Computed values

Task: estimate the PBEsol on HSE06 geometries result for S on a lattice site neighboring a Ni interstitial in diamond cubic Si (Fd-3m) (charge +1, spin 1/2, about C1 symmetry, nucleus: Si with 1 S at 2.32 Å and 3 Si at 2.34 to 2.37 Å, 4.21 Å from the atom with the most spin).
Answer: net spin on the atom (in its Voronoi cell) 0.053 electrons

Q: What does ωB97M-V/SMD//B3LYP-D4 give for the second transition state in the aqueous cleavage of the Si-Br bond of Si(SiH3)3-Br (a cluster model of silicon after a halogen's etch) by acid hydrolysis with H3O⁺ (4 further explicit waters, etchant at 1 mol/L, associative path; at this point: Si-Br breaks and H transfer)?
A: The Si-Br Wiberg bond order (bond to the leaving group) is 0.19, the intrinsic atomic orbital charge on the central Si is 0.38 e and the intrinsic atomic orbital charge on the leaving Br is -0.67 e.

Task: estimate the r2SCAN+rVV10 result for a w-Al0.67Sc0.33N(0001) capacitor (W(110) electrodes, shorted, V = 0) (8 cation planes thick, ordered alloy with zigzag chains of the rarer cation, bcc W strained to fit the film, abrupt single-domain model, with 1/3 N added for each outermost cation at its top interface, polarized toward the top interface, at the interface that the polarization points toward) (remark: not checked against measurements).
Answer: areal density of contacts from the film's N to the electrode's W 10.9 per nm², shortest length of contacts from the film's N to the electrode's W 2.00 Å, mean length of contacts from the film's N to the electrode's W 2.07 Å, areal density of contacts from the film's Sc to the electrode's W 13.3 per nm², shortest length of contacts from the film's Sc to the electrode's W 2.95 Å and mean length of contacts from the film's Sc to the electrode's W 3.53 Å

Q: What does r2SCAN+rVV10 give for polar orthorhombic (Pca21) Hf0.25Zr0.75O2 with Gd on 6.25% of the cation sites and compensating vacancies on 1.56% of the O sites (stress-free, one quasi-random Zr23Hf7Gd2O63 cell) (remark: not checked against measurements)?
A: The lattice constant a is 5.279 Å, the lattice constant b is 5.069 Å and the lattice constant c is 5.105 Å.

Task: estimate the r2SCAN result for Hf on Al's site next to Si on Al's site in α-Al2O3 (R-3c) (in its lowest form at each charge) (remark: not checked against measurements).
Answer: lowest principal value of the elastic dipole (positive if it expands the crystal) (charge 0) 22.3 eV, middle principal value of the elastic dipole (positive if it expands the crystal) (charge 0) 28.7 eV and highest principal value of the elastic dipole (positive if it expands the crystal) (charge 0) 28.7 eV

Task: estimate the ωB97M-V//ωB97X-D3(BJ) result for the gas-phase protolysis NiCp2 + HBr → NiCpBr + CpH (remark: this method missed its lab check on transition metals' reaction enthalpies).
Answer: reaction enthalpy at 298 K -6.7 kJ/mol, Gibbs energy of reaction at 100 °C and 1 bar -20.7 kJ/mol, Gibbs energy of reaction at 200 °C and 1 bar -24.0 kJ/mol, Gibbs energy of reaction at 300 °C and 1 bar -27.0 kJ/mol and Gibbs energy of reaction at 400 °C and 1 bar -29.8 kJ/mol

Q: What does HSE06 give for Ga incorporated on the Si sublattice neighboring a H interstitial in 4H-SiC (P63mc) (in its lowest form at each charge) (remark: not checked against measurements)?
A: The relaxation volume (charge 0) is 7.4 Å³, the slope of the formation energy with tensile biaxial strain in the (001) plane (charge 0) is -182 meV/%, the slope of the formation energy with tensile strain under uniaxial stress along [100] (charge 0, minimum over orientations) is -108 meV/% and the slope of the formation energy with tensile strain under uniaxial stress along [100] (charge 0, maximum over orientations) is -44 meV/%.

Q: What does HSE06-D3(BJ)//r2SCAN+rVV10 give for the reaction HfCl4 → HfCl3* + Cl* (dissociative adsorption) on bare (001) surface of monoclinic WO3 (1.08 nm² cell) (remark: not checked against measurements)?
A: The adsorption energy before reaction (negative if bound) is -1.50 eV and the reaction energy (from the separated reactants to the product) is -0.87 eV.